Calculated properties

When a lead substitutional on gallium in Ba1 F1 Ga1 O4 Sr2 [I4/mcm] (site fraction 1/4) is calculated with DD-r2SCANH, the theoretical E_gap (HOMO-LUMO) is 2.788 eV, the total magnetization of the cell is 1 Bohr magnetons and the maximum local spin moment is 0.197 Bohr magnetons.
We ran r²SCAN on a hydrogen substitutional on oxygen in alpha-AgGaO2 [R-3m] (site fraction 1/14) and found that its length of lattice vector a is 2.999 Å, its c-axis lattice parameter is 18.86 Å, its average bond length at the dopant site (4 nearest neighbors) is 2.179 Å and its relative change in volume per atom is 1.782 %.
When a zinc substitutional on gallium (next to 6 Ga, 1 Pd and 7 Ru) in Ga6 Pd1 Ru5 [C2/m] (site fraction 1/12) is calculated with r²SCAN, the DOS within ~0.4 eV of EF is 0.653 states/eV per atom.
We ran HSE06 on a (10-11)-oriented Ca3 N2 surface [P-3m1] (8.9 Å thick) and found that its theoretical energy band gap is 1.51 eV. Measurements on bulk Ca3 N2 (α, anti-bixbyite, Ia-3) find a band gap of 1.55 eV.
When La2 Mg1 Y1 [P4mm] is calculated with PBEsol, the bulk modulus is 33 GPa.
We ran HSE06 on a (010)-oriented As1 Rh1 S1 surface [Pca21] (5.8 Å thick) and found that its theoretical lowest direct bandgap is 0.878 eV.
When a thin film exposing the (10-10) face of Mn3 Sn1 (thickness ≈ 9 Å, Pt substituted for the outermost Sn) is calculated with HSEsol, the theoretical energy band gap is 0.00 eV.
We ran HSE06 on a thin film exposing the (101) face of Al1 Rh5 (thickness ≈ 11 Å, indexed as {331} in the underlying cubic cell, Cu substituted for the outermost Rh) and found that its DOS within ~0.2 eV of EF is 0.653 states/eV per atom.
When a (11-20)-oriented H6 Mn1 Na1 Rb2 surface [P-3m1] (8.9 Å thick) is calculated with rev-vdW-DF2, the maximum local spin moment is 2.175 Bohr magnetons.
We ran r2SCAN+D3(BJ)-ATM on a neutral missing aluminum atom in Al2 Ga1 Y8 [P-1] (33 atoms per supercell, pure elements as reference) and found that its E_form is 2.00 eV.
We ran ωB97X on Mo substituting for Sn in Cd2SnO4 [Pbam] (1 in 4) (remark: doubtful: the moment doesn't fit the electron count, so bands are partly filled on this k-mesh) and found that its theoretical largest energy gap near the Fermi level is 2.442 eV, its theoretical E_gap (HOMO-LUMO) is 0.000 eV, its total magnetization of the cell is 1.5 Bohr magnetons and its maximum local spin moment is 1.351 Bohr magnetons.
When a thin film exposing the (101) face of B2 Co2 Gd1 (thickness ≈ 10 Å, Ir substituted for the outermost Co) is calculated with r²SCAN, the DOS within ~0.2 eV of EF is 0.357 states/eV per atom, the DOS spin polarization near EF is 20.96 % and the maximum local spin moment is 7.097 Bohr magnetons.
When a bromine substitutional on chlorine in a sheet of Cl1 Sb1 Se1 (site fraction 1/12) is calculated with MS1 (remark: doubtful: it includes the strain energy of another functional's geometry), the substitutional energy is 0.21 eV.
We ran HISS on the (101) surface of Y5Sc4Rh4 [I4/m] (11.8 Å film) and found that its DOS within ~0.2 eV of EF is 0.549 states/eV per atom.
When a vanadium substitutional on platinum in Pt1 S6 Zr2 [P-3m1] (site fraction 1/4) is calculated with PBE0, the total magnetization of the cell is 1 Bohr magnetons and the maximum local spin moment is 1.455 Bohr magnetons.
We ran r²SCAN on C2 S1 Sb1 Zr4 [P-6m2] and found that its DOS within ~0.4 eV of EF is 0.368 states/eV per atom.